First-principles data

r²SCAN predicts that MnTi₄S₈ [C2/m] has a Mn 3d PDOS at EF (states/eV/Mn atom) of 0.16, a Ti 3d PDOS at EF (states/eV/Ti atom) of 0.89 and a S 3p PDOS at EF (states/eV/S atom) of 0.074.
r²SCAN gives Y₃ScGa₁₂ [P4/mmm] an Y 4d PDOS at EF (states/eV/Y atom) of 0.46, a Sc 3d PDOS at EF (states/eV/Sc atom) of 0.60, a Ga 4s PDOS at EF (states/eV/Ga atom) of 0.12 and a Ga 4p PDOS at EF (states/eV/Ga atom) of 0.27.
r²SCAN gives La₂PdAg [P2₁/m] a La 5d PDOS at EF (states/eV/La atom) of 1.24, a La 4f PDOS at EF (states/eV/La atom) of 0.12, a Pd 4d PDOS at EF (states/eV/Pd atom) of 0.13 and an Ag 4d PDOS at EF (states/eV/Ag atom) of 0.043.
r²SCAN predicts that SrIrGe [P6̄m2] has a Sr 4d PDOS at EF (states/eV/Sr atom) of 0.34, an Ir 5d PDOS at EF (states/eV/Ir atom) of 0.68, a Ge 4s PDOS at EF (states/eV/Ge atom) of 0.062 and a Ge 4p PDOS at EF (states/eV/Ge atom) of 0.59.
r²SCAN predicts that Ba₈Sc [I4/mmm] has a Ba 5d PDOS at EF (states/eV/Ba atom) of 0.86 and a Sc 3d PDOS at EF (states/eV/Sc atom) of 0.93.
r²SCAN gives NbPt₁₂In₃ [P4/mmm] a Nb 4d PDOS at EF (states/eV/Nb atom) of 0.23, a Pt 5d PDOS at EF (states/eV/Pt atom) of 0.61, an In 5s PDOS at EF (states/eV/In atom) of 0.085 and an In 5p PDOS at EF (states/eV/In atom) of 0.063.
r²SCAN predicts that Mg₂Pt₃Ge [R3̄m] has a Pt 5d PDOS at EF (states/eV/Pt atom) of 0.21, a Ge 4s PDOS at EF (states/eV/Ge atom) of 0.019 and a Ge 4p PDOS at EF (states/eV/Ge atom) of 0.46.
r²SCAN gives Y₂CoIr₄Si₃ [P4̄m2] an Y 4d PDOS at EF (states/eV/Y atom) of 0.54, a Co 3d PDOS at EF (states/eV/Co atom) of 0.53, an Ir 5d PDOS at EF (states/eV/Ir atom) of 0.34 and a Si 3p PDOS at EF (states/eV/Si atom) of 0.34.
r²SCAN gives Nb2W4Si5 [Ibam] a Nb 4d PDOS at EF (states/eV/Nb atom) of 0.99, a W 5d PDOS at EF (states/eV/W atom) of 0.84 and a Si 3p PDOS at EF (states/eV/Si atom) of 0.083.
r²SCAN gives Sc2Rh5P2 [P4/mmm] a Sc 3d PDOS at EF (states/eV/Sc atom) of 0.21, a Rh 4d PDOS at EF (states/eV/Rh atom) of 0.46 and a P 3p PDOS at EF (states/eV/P atom) of 0.13.
r²SCAN predicts that SrAuSi₂ [P2₁/m] has a Sr 4d PDOS at EF (states/eV/Sr atom) of 0.28, an Au 5d PDOS at EF (states/eV/Au atom) of 0.069 and a Si 3p PDOS at EF (states/eV/Si atom) of 0.22.
r²SCAN predicts that Y₄GaBi [C2/c] has an Y 4d PDOS at EF (states/eV/Y atom) of 0.82, a Ga 4s PDOS at EF (states/eV/Ga atom) of 0.013, a Ga 4p PDOS at EF (states/eV/Ga atom) of 0.19, a Bi 6s PDOS at EF (states/eV/Bi atom) of 0.011 and a Bi 6p PDOS at EF (states/eV/Bi atom) of 0.11.
r²SCAN predicts that Zr₂V₃Ru [R3̄m] has a Zr 4d PDOS at EF (states/eV/Zr atom) of 0.68, a V 3d PDOS at EF (states/eV/V atom) of 0.96 and a Ru 4d PDOS at EF (states/eV/Ru atom) of 0.18.
r²SCAN predicts that Ru₂TiAl [P4/mmm] has a Ru 4d PDOS at EF (states/eV/Ru atom) of 0.67, a Ti 3d PDOS at EF (states/eV/Ti atom) of 0.46 and an Al 3p PDOS at EF (states/eV/Al atom) of 0.35.
r²SCAN predicts that BaMg₇Al₅ [Imm2] has a Ba 5d PDOS at EF (states/eV/Ba atom) of 0.53 and an Al 3p PDOS at EF (states/eV/Al atom) of 0.39.
r²SCAN predicts that Sr₂MgZn₃Si₄ [P4̄m2] has a Sr 4d PDOS at EF (states/eV/Sr atom) of 0.13, a Zn 3d PDOS at EF (states/eV/Zn atom) of 0.013 and a Si 3p PDOS at EF (states/eV/Si atom) of 0.35.
r2SCAN+rVV10 gives La4AlSbN [Cmcm] a La 5d PDOS at EF (states/eV/La atom) of 0.85, a La 4f PDOS at EF (states/eV/La atom) of 0.11, an Al 3p PDOS at EF (states/eV/Al atom) of 0.65, a Sb 5s PDOS at EF (states/eV/Sb atom) of 0.009, a Sb 5p PDOS at EF (states/eV/Sb atom) of 0.093 and a N 2p PDOS at EF (states/eV/N atom) of 0.064.
r2SCAN+rVV10 gives Y5SbTe4 [I4/mmm] an Y 4d PDOS at EF (states/eV/Y atom) of 0.74, a Sb 5s PDOS at EF (states/eV/Sb atom) of 0.005, a Sb 5p PDOS at EF (states/eV/Sb atom) of 0.059, a Te 5s PDOS at EF (states/eV/Te atom) of 0.007 and a Te 5p PDOS at EF (states/eV/Te atom) of 0.082.
r²SCAN predicts that MgNiRh4In2 [P4/mmm] has a Ni 3d PDOS at EF (states/eV/Ni atom) of 0.76, a Rh 4d PDOS at EF (states/eV/Rh atom) of 0.30, an In 5s PDOS at EF (states/eV/In atom) of 0.027 and an In 5p PDOS at EF (states/eV/In atom) of 0.11.
r²SCAN predicts that HfCoGe [Pnma] has a Hf 5d PDOS at EF (states/eV/Hf atom) of 0.52, a Co 3d PDOS at EF (states/eV/Co atom) of 0.52, a Ge 4s PDOS at EF (states/eV/Ge atom) of 0.008 and a Ge 4p PDOS at EF (states/eV/Ge atom) of 0.11.
r²SCAN gives Zr₄CuInC₂ [P6̄m2] a Zr 4d PDOS at EF (states/eV/Zr atom) of 0.83, a Cu 3d PDOS at EF (states/eV/Cu atom) of 0.14, an In 5s PDOS at EF (states/eV/In atom) of 0.030, an In 5p PDOS at EF (states/eV/In atom) of 0.20 and a C 2p PDOS at EF (states/eV/C atom) of 0.12.
r2SCAN+rVV10 gives Na₂InPuTe₄ [P2/m] an In 5s PDOS at EF (states/eV/In atom) of 0.17, an In 5p PDOS at EF (states/eV/In atom) of 0.008, a Pu 6d PDOS at EF (states/eV/Pu atom) of 0.083, a Pu 5f PDOS at EF (states/eV/Pu atom) of 0.19, a Te 5s PDOS at EF (states/eV/Te atom) of 0.003 and a Te 5p PDOS at EF (states/eV/Te atom) of 0.12.
r²SCAN gives ZrTi5Mn4 [P4/mmm] a Zr 4d PDOS at EF (states/eV/Zr atom) of 1.55, a Ti 3d PDOS at EF (states/eV/Ti atom) of 0.66 and a Mn 3d PDOS at EF (states/eV/Mn atom) of 0.87.
r²SCAN predicts that Mg8PtSi2 [C2/m] has a Pt 5d PDOS at EF (states/eV/Pt atom) of 0.12 and a Si 3p PDOS at EF (states/eV/Si atom) of 0.17.